PET-OMAD-S (machine-learned potential) run on TlGaBi2 (P4/mmm), -1% biaxial strain in the (001) plane finished: ΔE vs. the undeformed cell = 0.650 meV per atom, average in-plane stress (tensile positive) = -0.371 GPa
PET-OMat-S (machine-learned potential) run on CuGaSSe (Cc, #9), +0.75% biaxial strain in the (001) plane finished: ΔE vs. the undeformed cell = 0.632 meV per atom, average in-plane stress (tensile positive) = 0.625 GPa
SevenNet-l3i5+D3(BJ) (machine-learned potential) run on Ga2TeSe, sheet, +2% uniaxial strain in its plane, at right angles to a shortest lattice vector, other dimensions held finished: ΔE vs. the undeformed cell = 1.861 meV per atom, σ2D (uniaxial, tensile positive) = 0.890 N/m
PET-MAD-S 1.6 (machine-learned potential) run on NbW2Mo3 (C2/m, #12), +1.6% biaxial strain in the (010) plane finished: ΔE vs. the undeformed cell = 8.497 meV per atom, average in-plane stress (tensile positive) = 5.133 GPa
GFN1-xTB (tight binding) run on ordered W0.5Mo0.5S2 (P-6m2, #187), +2% uniaxial strain along [1-100] (remark: doubtful: it relaxed to a cell whose proportions differ from the given one's by over 8%) finished: ΔE vs. the undeformed cell = 3.447 meV per atom, uniaxial normal stress (compression negative) = 3.139 GPa
GFN1-xTB (tight binding) run on PdNi3Si4 (Pm, #6), -0.75% biaxial strain in the (001) plane (remark: doubtful: it relaxed to a cell whose proportions differ from the given one's by over 8%) finished: ΔE vs. the undeformed cell = 0.758 meV per atom, average in-plane stress (tensile positive) = -0.882 GPa
DFT (PBE) run on ordered SrHf0.5Ti0.5O3 (Amm2, #38), +1.2% shear strain between [001] and [100] finished: ΔE vs. the undeformed cell = 0.469 meV per atom, stress in shear = 0.937 GPa
EAM (force field) run on Co2Ni3Cu2 (R3m), -2% biaxial strain in the (0001) plane finished: ΔE vs. the undeformed cell = 10.45 meV per atom, average in-plane stress (tensile positive) = -7.833 GPa
DFT (PBEsol) run on ordered Cd0.5Zn0.5O (P3m1, #156), +1% biaxial strain in the (0001) plane finished: ΔE vs. the undeformed cell = 1.111 meV per atom, average in-plane stress (tensile positive) = 1.368 GPa
PET-MAD-S 1.6 (machine-learned potential) run on MnP-type nickel germanide, +1% biaxial strain in the (001) plane finished: ΔE vs. the undeformed cell = 1.606 meV per atom, average in-plane stress (tensile positive) = 1.905 GPa
DFT (PBE) run on ordered TiGe0.5Si1.5 (C222, #21), -0.75% uniaxial strain along [001] finished: ΔE vs. the undeformed cell = 0.927 meV per atom, uniaxial normal stress (compression negative) = -2.660 GPa
DFT-LDA run on 1T-HfSe2 (P-3m1), -3% biaxial strain in the (0001) plane finished: ΔE vs. the undeformed cell = 19.50 meV per atom, average in-plane stress (tensile positive) = -4.278 GPa
MACE-MPA-0 (machine-learned potential) run on ordered W0.25Mo0.75N (P-6m2, #187), -1.5% biaxial strain in the (0001) plane finished: ΔE vs. the undeformed cell = 12.93 meV per atom, average in-plane stress (tensile positive) = -14.48 GPa
PET-OMAD-S (machine-learned potential) run on ZrPbS (P4/nmm, #129), -4.5% biaxial strain in the (001) plane, other dimensions held finished: ΔE vs. the undeformed cell = 79.78 meV per atom, average in-plane stress (tensile positive) = -15.10 GPa
DFT (PBE) run on Ag8Cu7Al (P3m1), -1.5% uniaxial strain along [11-20] finished: ΔE vs. the undeformed cell = 0.965 meV per atom, uniaxial normal stress (compression negative) = -1.381 GPa
MACE-MPA-0 (machine-learned potential) run on GaAlO3 (R32), +2% biaxial strain in the (0001) plane, other dimensions held finished: ΔE vs. the undeformed cell = 12.77 meV per atom, average in-plane stress (tensile positive) = 10.43 GPa
SevenNet-l3i5 (machine-learned potential) run on InGa5As5Sb (P3m1), -1.2% biaxial strain in the (0001) plane finished: ΔE vs. the undeformed cell = 2.315 meV per atom, average in-plane stress (tensile positive) = -1.229 GPa
WC run on rutile magnesium fluoride (P42/mnm, #136), -4.5% uniaxial strain along [100] finished: ΔE vs. the undeformed cell = 2.827 meV per atom, uniaxial normal stress (compression negative) = -1.883 GPa
CHGNet 0.3.0 (machine-learned potential) run on ScTiBiAlO6 (R3, #146), -1.6% biaxial strain in the (0001) plane finished: ΔE vs. the undeformed cell = 4.208 meV per atom, average in-plane stress (tensile positive) = -3.647 GPa
DFT-LDA run on CuGa5Se8 (P-42m, #111), -3.6% uniaxial strain along [110] finished: ΔE vs. the undeformed cell = 8.885 meV per atom, uniaxial normal stress (compression negative) = -3.608 GPa
r2SCAN meta-GGA run on ZrMoCN (P3m1, #156), -3% uniaxial strain along [0001] (remark: doubtful) finished: ΔE vs. the undeformed cell = 6.159 meV per atom
SevenNet-l3i5 (machine-learned potential) run on ordered Ge0.25Si0.75 (Cm, #8), -0.5% uniaxial strain along [100] finished: ΔE vs. the undeformed cell = 0.185 meV per atom, uniaxial normal stress (compression negative) = -0.568 GPa
MACE-MPA-0+D3(BJ) (machine-learned potential) run on Cd2ZnSe3 (I-4m2, #119), -2% biaxial strain in the (001) plane finished: ΔE vs. the undeformed cell = 2.599 meV per atom, average in-plane stress (tensile positive) = -0.809 GPa
PET-OMat-S (machine-learned potential) run on NbZr2O6 (P-3m1), +1% biaxial strain in the (11-20) plane finished: ΔE vs. the undeformed cell = 2.543 meV per atom, average in-plane stress (tensile positive) = 3.703 GPa
DFT (PBEsol) run on cadmium metastannate (R32, #155), +1.5% uniaxial strain along [1-100] finished: ΔE vs. the undeformed cell = 1.095 meV per atom, uniaxial normal stress (compression negative) = 1.900 GPa
PET-OMAD-S (machine-learned potential) run on MgZn3O4 (Amm2), -1% uniaxial strain along [100] finished: ΔE vs. the undeformed cell = 0.471 meV per atom, uniaxial normal stress (compression negative) = -1.204 GPa
SevenNet-l3i5 (machine-learned potential) run on RuCo2NiSi8 (P2/m, #10), -3.6% biaxial strain in the (100) plane, other dimensions held finished: ΔE vs. the undeformed cell = 41.17 meV per atom, average in-plane stress (tensile positive) = -14.68 GPa
DFT (PBE) run on LaYBr3Cl3 (P-6, #174), +0.75% biaxial strain in the (0001) plane finished: ΔE vs. the undeformed cell = 0.081 meV per atom, average in-plane stress (tensile positive) = 0.125 GPa
PET-MAD-S 1.6 (machine-learned potential) run on cubic zirconium oxysulfide, -0.75% uniaxial strain along [111] finished: ΔE vs. the undeformed cell = 0.451 meV per atom, uniaxial normal stress (compression negative) = -1.210 GPa
PW91 run on B2AsSb (P3m1), -0.8% biaxial strain in the (0001) plane finished: ΔE vs. the undeformed cell = 1.925 meV per atom, average in-plane stress (tensile positive) = -2.410 GPa
PET-OMat-S (machine-learned potential) run on W4Mo3 (C2/m), +1.5% uniaxial strain along [001] finished: ΔE vs. the undeformed cell = 3.782 meV per atom, uniaxial normal stress (compression negative) = 5.000 GPa
PET-OMAD-S+D3(BJ) (machine-learned potential) run on ordered Hg0.5Zn0.5Se0.5Te0.5 (R3m, #160), +1.2% biaxial strain in the (0001) plane finished: ΔE vs. the undeformed cell = 2.357 meV per atom, average in-plane stress (tensile positive) = 1.103 GPa